Simulation summary

crystal, symmetry, theory, remark, result
perovskite-type BPrRh3, -, DFT-r2SCAN, -, permittivity at 633 nm (ε1) 12; permittivity at 633 nm (ε2) 27
AuIr3La8Te4, "R-3m, no. 166", r2SCAN+rVV10, -, formation energy -1.30 eV/atom
CsF7In2Zn2, "R32, no. 155", DFT-r2SCAN, -, electron mass (in the ab plane) 0.47 m_e
GeMg2Pt5, "Pbam, no. 55", DFT-r2SCAN, -, field gradient Vzz (Mg) 0.62 ×10²¹ V/m²; field gradient's asymmetry (Mg) 0.74; quadrupole coupling size (Mg) 3.00 MHz; highest NQR line (Mg) 0.829 MHz; field gradient Vzz (Ge) 7.04 ×10²¹ V/m²; field gradient's asymmetry (Ge) 0.08
GeIr2SiY, "P4/nmm, no. 129", DFT-r2SCAN, -, elastic constant (C11) 265 GPa; elastic constant (C12) 144 GPa; elastic constant (C13) 146 GPa; elastic constant (C33) 273 GPa; elastic constant (C44) 69.6 GPa; elastic constant (C66) 76.5 GPa
La3O8Re, "Cmcm, no. 63", DFT-HSE06, -, theoretical least direct gap 3.23 eV; theoretical band gap with spin-orbit coupling 3.13 eV; theoretical least direct gap with spin-orbit coupling 3.13 eV
CaMn4Al8, I4/mmm, DFT-r2SCAN, -, states at the Fermi level 0.44 per eV per atom
O6PdPtSr, "P312, no. 149", DFT-r2SCAN, -, bulk over shear modulus 2.55; longitudinal sound speed 4.87 km/s; transverse sound speed 2.47 km/s; mean sound speed 2.77 km/s; Debye temperature 342 K; minimum lattice thermal conductivity 0.94 W/(m K)
FeMnSc, "Imma, no. 74", DFT-r2SCAN, -, "electrons per atom (filled shells, Sc 3d) 2.0; band centre from the Fermi level (filled shells, Sc 3d) -1.54 eV; electrons per atom (filled shells, Mn 3d) 5.7; band centre from the Fermi level (filled shells, Mn 3d) -2.74 eV; electrons per atom (filled shells, Fe 3d) 6.8; band centre from the Fermi level (filled shells, Fe 3d) -2.31 eV"
BaCaZnSe3, Cmcm, r2SCAN+rVV10, -, electron density of states mass 0.50 m_e; effective density of conduction states at 300 K 8.8e+18 per cm³; distance to the next conduction band 0.30 eV; hole mass 0.84 m_e; hole density of states mass 1.0 m_e; effective density of valence states at 300 K 2.6e+19 per cm³
Al2P4Sr3, "C2/c, no. 15", DFT-r2SCAN, -, elastic constant (C46) 2.7 GPa
CaF6Re, "R-3, no. 148", r2SCAN shifted to the HSE06 gap, -, refractive index at 589 nm (across c) 1.48; refractive index at 589 nm (along c) 1.49
MgO6Pt2, "P-31m, no. 162", DFT-r2SCAN, -, "electrons per atom (filled shells, Pt 5d) 7.4; band centre from the Fermi level (filled shells, Pt 5d) -4.47 eV; electrons per atom (filled shells, O 2p) 4.9; band centre from the Fermi level (filled shells, O 2p) -3.71 eV"
Br2I2PdTl2, "Pmm2, no. 25", r2SCAN+rVV10, -, field gradient Vzz (I) 52.8 ×10²¹ V/m²; field gradient's asymmetry (I) 0.00; quadrupole coupling size (I) 878 MHz; highest NQR line (I) 264 MHz; field gradient Vzz (Br) 28.3 ×10²¹ V/m²; field gradient's asymmetry (Br) 0.13
Br6SnTlV, "P312, no. 149", r2SCAN+U+rVV10, -, theoretical least direct gap 0.62 eV; theoretical band gap with spin-orbit coupling 0.49 eV
ordered CaPt2Sn0.5Si1.5, "P-4m2, no. 115", DFT-r2SCAN, -, absorption of a small sphere in water (400 to 700 nm) 29 μm²/μm³; absorption of a small sphere in water (700 to 1350 nm) 5.3 μm²/μm³
AlGa8In2, "P4/mmm, no. 123", DFT-r2SCAN, -, interband ε2 (0.5 eV) 189; interband ε2 (0.75 eV) 136; interband ε2 (1 eV) 71; interband ε2 (1.25 eV) 49; interband ε2 (1.5 eV) 41; interband ε2 (2 eV) 27
YAl11, I41/amd, DFT-r2SCAN, "metallic, and in good metals electrons carry most of the heat", bulk over shear modulus 3.61; longitudinal sound speed 6.15 km/s; transverse sound speed 2.77 km/s; mean sound speed 3.12 km/s; Debye temperature 357 K; minimum lattice thermal conductivity 0.96 W/(m K)
AsO2Sc4, "Cccm, no. 66", DFT-r2SCAN, -, quadrupole coupling size (O) 0.197 MHz; highest NQR line (O) 0.054 MHz
vasilite (Pd16S7), -, DFT-r2SCAN, -, reflectance (450 nm) 38 %; reflectance (550 nm) 46 %; reflectance (633 nm) 45 %; reflectance (650 nm) 46 %
O4PbSiSr, "P212121, no. 19", DFT-r2SCAN, -, electron effective mass 1.20 m_e
ZrMnRh2, Fm-3m, DFT-r2SCAN, -, "electrons per atom (filled shells, Zr 4d) 2.9; band centre from the Fermi level (filled shells, Zr 4d) -3.33 eV; electrons per atom (filled shells, Mn 3d) 5.4; band centre from the Fermi level (filled shells, Mn 3d) -3.36 eV; electrons per atom (filled shells, Rh 4d) 8.4; band centre from the Fermi level (filled shells, Rh 4d) -3.15 eV"
La2ScPt3Si4, P-4m2, DFT-r2SCAN, -, bulk modulus 130 GPa
Ag3Na2Zn, "R-3m, no. 166", DFT-r2SCAN, -, volume 19.9 Å³/atom
ordered ZrSe1.5S0.5, "Pmn21, no. 31", r2SCAN+rVV10 shifted to the HSE06 gap, -, refractive index at long wavelengths 3.12; electronic permittivity 9.75; refractive index at 589 nm 4.13; birefringence at long wavelengths 0.583; birefringence at 589 nm 1.160; onset of direct absorption at 1 per μm 1.82 eV
ordered Mg0.5Hg0.5O, "C2/c, no. 15", DFT-r2SCAN, -, hole mass (along b) 1.0 m_e; hole mass (normal to the ab plane) 1.1 m_e; hole mass (along a) 1.9 m_e
CuLuSe3Sr, "Cmcm, no. 63", DFT-HSE06, -, theoretical least direct gap 2.18 eV; theoretical band gap with spin-orbit coupling 1.88 eV
Cs3NpPr3S8, "R-3m, no. 166", r2SCAN+rVV10, -, "electrons per atom (filled shells, Cs 5p) 6.0; band centre from the valence band top (filled shells, Cs 5p) -8.04 eV; electrons per atom (filled shells, Pr 5d) 1.7; electrons per atom (filled shells, Np 6d) 2.3; electrons per atom (filled shells, Np 5f) 3.9; band centre from the valence band top (filled shells, Np 5f) -0.55 eV"
CsYMnSe3, Cmcm, r2SCAN+rVV10, -, nearest neighbours (Mn–Se) 2.48 Å; nearest neighbours (Y–Se) 2.88 Å; nearest neighbours (Cs–Se) 3.61 Å
CsLaO2, "P63/mmc, no. 194", r2SCAN shifted to the HSE06 gap, -, refractive index at long wavelengths 1.92; electronic permittivity 3.70; refractive index at 589 nm 1.96; birefringence at long wavelengths 0.057; birefringence at 589 nm 0.059; Abbe number 33
chalcopyrite InGaP2, I-42d, DFT-r2SCAN, -, "electrons per atom (filled shells, P 3p) 3.8; band centre from the valence band top (filled shells, P 3p) -2.77 eV"
Ga2Pd4Y3, "C2/m, no. 12", DFT-r2SCAN, -, absorption of a small sphere in water (400 to 700 nm) 25 μm²/μm³; absorption of a small sphere in water (700 to 1350 nm) 4.8 μm²/μm³